Calculated properties

[GGA-PBEsol] Cr1 Fe2 N1 Zn1 (P4/mmm, tetragonal): lattice parameter a = 3.699 Å, cell length c = 3.770 Å, ρ_calc = 7.824 g/cm3, average nearest-neighbor distance = 2.010 Å
[GGA-PBEsol] HfFeCo4 (F-43m): lattice parameter a = 6.625 Å, ρ_calc = 10.74 g/cm3, average nearest-neighbor distance = 2.470 Å
[r²SCAN] NiIn5 (I4/mcm): lattice parameter a = 7.022 Å, cell length c = 10.82 Å, ρ_calc = 7.876 g/cm3, average nearest-neighbor distance = 2.832 Å, d_min(Ni–first shell) = 2.706 Å, longest Ni–neighbour distance in the first coordination sphere = 2.895 Å
[r²SCAN] CoPt3Al12 (P4/mmm), -1.5% biaxial strain in the (001) plane: lattice parameter a = 3.802 Å, cell length c = 15.60 Å, ρ_calc = 7.127 g/cm3, average nearest-neighbor distance = 2.669 Å, d_min(Pt–first shell) = 2.689 Å, longest Pt–neighbour distance in the first coordination sphere = 2.796 Å